Computed values

According to PET-OMat-S (machine-learned potential), Co4NiSi10 in I4/mmm, tetragonal ((110) plane strained biaxially by -2%) has an energy relative to the unstrained cell of 7.074 meV/atom and a mean in-plane stress, positive in tension of -4.218 GPa.
According to SevenNet-0 (machine-learned potential), FeB-type HfSi ((001) plane strained biaxially by +1.5%) has an energy relative to the unstrained cell of 6.264 meV/atom and a mean in-plane stress, positive in tension of 3.793 GPa.
According to r²SCAN, Nb2O2F3 in C2/c, monoclinic ((001) plane strained biaxially by +3%) has an energy relative to the unstrained cell of 12.69 meV/atom and a mean in-plane stress, positive in tension of 5.573 GPa.
According to PET-OMat-S (machine-learned potential), LuSbPNF2 in Pm, monoclinic ((010) plane strained biaxially by +1.6%) has an energy relative to the unstrained cell of 3.638 meV/atom and a mean in-plane stress, positive in tension of 1.860 GPa.